DFT results

Ru$_8$V (space group No. 139) by GFN1-xTB (tight binding) → G$_{VRH}$ 157.8 GPa, VRH Young's modulus 382.4 GPa, single-crystal elastic constant C11 454.1 GPa, single-crystal elastic constant C12 51.31 GPa, single-crystal elastic constant C13 151.8 GPa, single-crystal elastic constant C33 369.8 GPa